Calculated properties

DFT (r2SCAN) run on Ga2AgNaO4 (No. 7), (010) slab finished: surface energy = 1.0 J/m²
DFT (r2SCAN) run on Ga7Pd16Zr6 (No. 225), interstitial C atom finished: binding energy of one added C atom = 1.52 eV, volume that one added C atom takes up = -1.3 Å³, change of the cell's net moment with one C atom added = 0.00 μB